monolayer NbOCl2 in the NbOI2 structure, polar mode amplitude set to zero at the polar-phase cell parameters, biaxial strain +4%; GGA-PBEsol (remark: not checked against measurements); relative energy vs. the polar state: 337.24 meV per 8-atom cell
monolayer NbOBr2 in the NbOI2 structure, at +4% strain along the metal-oxygen chain axis with the other axis held, in a form with the cell's two metals shifted opposite ways, on the polar form's lattice; GGA-PBEsol (remark: not checked against measurements); relative energy vs. the polar state: 23.62 meV per 8-atom cell